[vdW-DF-cx] SbOBr (antimony oxybromide) (P4/nmm, no. 129), +3% biaxial strain in the (001) plane (remark: doubtful: it relaxed to a cell whose proportions differ from the given one's by over 8%): m_h* (harmonic average over directions) = 0.857 m_0, total energy per atom referenced to zero strain = 15.63 meV per atom, mean in-plane normal stress in the tension-positive convention = 4.069 GPa
[MACE-MPA-0 (machine-learned potential)] Pd5PtAs (P4/mmm, no. 123), -0.75% biaxial strain in the (001) plane: atomic volume = 15.9 Å³/atom
[HSE06] Al4Co2RhRu (I4/mmm, no. 139), +1.5% biaxial strain in the (001) plane, other dimensions held: density of states within about 0.2 eV of the Fermi energy = 0.163 states/eV per atom, total energy per atom referenced to zero strain = 8.437 meV per atom, mean in-plane normal stress in the tension-positive convention = 7.071 GPa
[HSE06] Ga2AlB2As5 (R3m), R3m order with 40% unlike pairs: a-axis lattice constant = 3.756 Å, lattice parameter c = 46.68 Å, ρ = 4.915 g/cc, average nearest-neighbour interatomic distance = 2.236 Å
[GW (G0W0 from PBE)] CaSeO4 (calcium selenate) (I4_1/a, no. 88): calculated smallest direct gap = 6.209 eV
[vdW-DF-cx] Bi2PdBa (Cmcm, no. 63) (remark: doubtful: it includes the strain energy of another functional's geometry): formation energy = -0.69 eV atom⁻¹
[PBEsol] WTaN2 (P-6m2, no. 187): density of states within about 0.2 eV of the Fermi energy = 0.409 states/eV per atom, mean Fermi speed = 5.564 10⁵ m/s
[r²SCAN+rVV10] Bi2AlSe4 (R-3m, no. 166), on the lattice of InBi2Se4: average nearest-neighbour interatomic distance = 2.809 Å, mean bond length between the Al site and its 6 nearest neighbours = 2.764 Å
[PBEsol] Mo2Ta3Nb4 (P-3m1, no. 164), at 2 GPa: atomic volume = 16.8 Å³/atom
[r²SCAN+SOC] Ag3V (Pm-3m, no. 221): magnetization M = 0.94 Bohr magnetons per atom
[LDA] Nb3TiO8 (P-3m1, no. 164): magnetization M = 0.00 Bohr magnetons per atom
[WC] Ba6ZnAu (I4/mmm) (remark: doubtful: it includes the strain energy of another functional's geometry): formation energy = -0.04 eV atom⁻¹
[r²SCAN] AlCu6La2 (P-3m1, no. 164): density of states within about 0.2 eV of the Fermi energy = 0.513 states/eV per atom
[LDA] Al5PdY (P4/mmm, no. 123) (remark: doubtful: it includes the strain energy of another functional's geometry): formation energy = -0.55 eV atom⁻¹
[PBEsol] MnRu4Pb3 (I4/mmm), +0.8% biaxial strain in the (001) plane: magnetization M = 0.00 Bohr magnetons per atom
[r²SCAN+D3(BJ)] GaCuSb (I4mm, no. 107): calculated bandgap energy = 0.00 eV